Calculated properties

compound & space group & system & functional & remark & defect formation energy [eV] \\
\hline
In$_3$Au$_2$Sb & R3m & neutral antimony antisite on the gold site (next to 5 In and 3 Sb), 24-atom supercell, +2% in-plane biaxial strain, (0001)-oriented in the ordered crystal's frame, pure-element reservoirs & PBEsol & - & 1.4 \\
Mo$_2$S$_3$Se & P$\bar{3}$m1 & neutral molybdenum monovacancy (next to 3 S and 3 Se), vs. pure elements, 36 atoms/cell & PET-OMat-S+D3(BJ) (machine-learned potential) & - & 5.3 \\
Hf & Fm-3m & neutral H interstitial, 27-atom cell, from the pure elements & PBEsol & - & -0.7 \\
HT-lithium cobalt dioxide & - & neutral interstitial fluorine, vs. pure elements, 28 atoms/cell & r2SCAN+rVV10 & doubtful: it includes the strain energy of another functional's geometry & 1.7 \\
α-ScHO$_2$ & - & neutral hydrogen monovacancy, vs. pure elements, 32 atoms/cell & PBE & - & 3.0 \\
AlGa$_2$As$_3$ & P3m1 & neutral gallium monovacancy (site 1 of 2), vs. pure elements, 24 atoms/cell & PBE & doubtful & 3.2 \\
lead zirconate titanate 50/50 (Pb$_2$ZrTiO$_6$) & P4mm & neutral zirconium antisite on the lead site (site 2 of 2), vs. pure elements, 30 atoms/cell & MACE-MPA-0 (machine-learned potential) & - & -2.6 \\
Ga$_4$In$_3$As$_7$ & Cm & neutral arsenic monovacancy (site 1 of 7), vs. pure elements, 42 atoms/cell & PBEsol & doubtful: it includes the strain energy of another functional's geometry & 2.2 \\